Q: What does SevenNet-l3i5 (machine-learned potential) give for SnSi3 [Cmcm] (-2.25% biaxial strain in the (100) plane)?
A: The energy relative to the unstrained cell is 8.450 meV/atom and the mean in-plane stress, positive in tension is -2.520 GPa.

Task: estimate the GFN1-xTB (tight binding) result for SnGe₃ [P3m1] (uniaxial strain ε = -1% along [112̄0]).
Answer: energy relative to the unstrained cell 0.583 meV/atom and uniaxial stress, positive in tension -0.674 GPa

Task: estimate the EAM (force field) result for C15 Co₂Zr (uniaxial strain ε = +1.6% along [001]).
Answer: energy relative to the unstrained cell 1.461 meV/atom and uniaxial stress, positive in tension 2.115 GPa

Q: What does GFN1-xTB (tight binding) give for PtS [P4₂/m] (ε_biax = -0.75% in the (001) plane)?
A: The energy relative to the unstrained cell is 0.871 meV/atom and the mean in-plane stress, positive in tension is -1.047 GPa.